Calculated properties

gaseous AsFCl, name: chlorofluoroarsenic / ωB97X-D3(BJ) / harmonic vibrational frequency of mode 1 of 3 (ascending order) 221 cm⁻¹ / harmonic vibrational frequency of mode 2 of 3 (ascending order) 439 cm⁻¹ / harmonic vibrational frequency of mode 3 of 3 (ascending order) 697 cm⁻¹
hydroxylated (101) face of α-cristobalite SiO2 with 4.9 OH nm⁻² present as single silanols, band of the bend of OH bonded to Si (mixed with the Si-O stretch of OH bonded to Si; the lower in wavenumber of 2 such; 3 modes per cell) at the reacting site before the step O-H* + SiH3(NiPr2) → O-SiH3* + HNiPr2, 1.6 nm² supercell / r²SCAN+rVV10 (remark: such values missed their lab check in r2SCAN+rVV10) / harmonic freq. (intensity-weighted avg.) 912 cm⁻¹ / harmonic wavenumber with deuterium substituted for hydrogen 779 cm⁻¹
4H-SiC (P63mc), vanadium (V, which isn't a vacancy) on Si's site next to interstitial H, 4H polytype, charge 0, Cs symmetry, local vibrational mode: the 3rd highest of 3, in a phonon gap / DFT (r2SCAN) (remark: its lab check passed, but had no case like this) / ν_harm 646 cm⁻¹
gaseous ScBr3⁺, doublet, cation of: scandium tribromide / ωB97X-D3(BJ) / harmonic vibrational frequency of mode 1 of 6 (ascending order) 45 cm⁻¹ / harmonic vibrational frequency of mode 2 of 6 (ascending order) 51 cm⁻¹ / harmonic vibrational frequency of mode 3 of 6 (ascending order) 140 cm⁻¹ / harmonic vibrational frequency of mode 4 of 6 (ascending order) 245 cm⁻¹ / harmonic vibrational frequency of mode 5 of 6 (ascending order) 304 cm⁻¹ / harmonic vibrational frequency of mode 6 of 6 (ascending order) 436 cm⁻¹
clean Si(001)-2×1, band of the bend of GeH bonded to three Si (2 modes per cell) at the reacting site after the step SiH4(g) → SiH3* + H* (at neighbouring atoms of two dimers in one row (bare Ge and bare Ge)), 2.4 nm² cell / DFT-PBEsol (remark: the product may have lower forms) / harmonic freq. (intensity-weighted avg.) 541 cm⁻¹
ZnGaInO4 (P2/m), pair made of a N-on-O substitution and a Si-on-Ga substitution, Ga and Zn ordered in rows, charge 0, C1 symmetry, local vibrational mode: the 3rd highest of 4, mainly a stretch of O-Si / RPBE at r²SCAN's lattice (remark: its lab check passed, but had no case like this) / ν_harm 789 cm⁻¹
beta-Si3N4, pair made of a C-on-Si substitution and a P-on-Si substitution, charge -1, C1 symmetry, local vibrational mode: the 3rd highest of 5, in a phonon gap / PBEsol at r²SCAN's lattice (remark: its lab check passed, but had no case like this) / ν_harm 815 cm⁻¹
OH-covered monoclinic HfO2(-111) (2.3 terminal OH nm⁻², 2.3 bridging OH nm⁻²), band of the skeletal bend at W bonded to five F and two O (mixed with the Hf-F stretch of F bonded to Hf and W; the highest in wavenumber of 3 such; one mode per cell) at the reacting site after the step O-H* + WF6 → O-WF5* + HF, 1.3 nm² supercell / rev-vdW-DF2 (remark: such values missed their lab check in r2SCAN+rVV10; the product may have lower forms) / ν̃_harm 478 cm⁻¹
hydroxyl-covered (0001) face of alpha-Al2O3 with 15.3 bridged OH groups/nm², band of the umbrella of CH3 bonded to Si (3 modes per cell) at the reacting site after the step O-H* + SiMe3(NMe2) → O-SiMe3* + HNMe2, 1.4 nm² supercell / r²SCAN+rVV10 (remark: such values missed their lab check in r2SCAN+rVV10; the product may have lower forms) / harmonic freq. (intensity-weighted avg.) 1241 cm⁻¹ / harmonic wavenumber with deuterium substituted for hydrogen 990 cm⁻¹
gaseous SiHI⁺, doublet, cation of: iodosilylene / ωB97X-D3(BJ) / harmonic vibrational frequency of mode 1 of 3 (ascending order) 458 cm⁻¹ / harmonic vibrational frequency of mode 2 of 3 (ascending order) 608 cm⁻¹ / harmonic vibrational frequency of mode 3 of 3 (ascending order) 2161 cm⁻¹
wurtzite ZnO (P63mc), pair made of a H interstitial and a H interstitial, charge 0, C3v symmetry, local vibrational mode: the 2nd highest of 3, mainly a rattling of the whole H2 molecule, 2-fold degenerate / RPBE at r²SCAN's lattice / ν_harm 931 cm⁻¹
pristine Ge(001)(2×1), band of the antisymmetric Si-H stretch of SiH2 bonded to Ge and Si (one mode per cell) at the reacting site after the step Si2H6(g) → Si2H5* + H* (at neighbouring atoms of two dimers in one row (bare Ge and bare Ge)), 2.6 nm² supercell / rev-vdW-DF2 (remark: the product may have lower forms) / ν̃_harm 2135 cm⁻¹
wurtzite GaN, pair made of a Si-on-Ga substitution and a native N interstitial, charge 0, Cs symmetry, local vibrational mode: the highest of 11 / PBEsol at r²SCAN's lattice / ν_harm 1145 cm⁻¹
cubic InP (F-43m), pair made of a C-on-P substitution and a S-on-P substitution, charge 0, Cs symmetry, local vibrational mode: the 2nd highest of 3 / PBEsol at r²SCAN's lattice / harmonic wavenumber for a supercell of 64 lattice sites with single-k-point sampling 515 cm⁻¹
clean AlN(10-10), band of the bend of NH bonded to Al and N (one mode per cell) at the reacting site after the step N2H4(g) → N2H3* + H* (at two bonded surface atoms (bare Al and bare N)), 1.2 nm² supercell / DFT-PBEsol (remark: the product may have lower forms) / ν̃_harm 1376 cm⁻¹
hydroxylated MgO(111), with 13.1 bridging OH per nm², band of the bend of OH bonded to three Mg (6 modes per cell) at the reacting site after the step O-H* + MoO2Cl2 → O-MoO2Cl* + HCl, 0.9 nm² supercell / r²SCAN+rVV10 (remark: such values missed their lab check in r2SCAN+rVV10; the product may have lower forms; less sure, as it couples to atoms that were held) / harmonic freq. (intensity-weighted avg.) 697 cm⁻¹ / harmonic wavenumber with deuterium substituted for hydrogen 534 cm⁻¹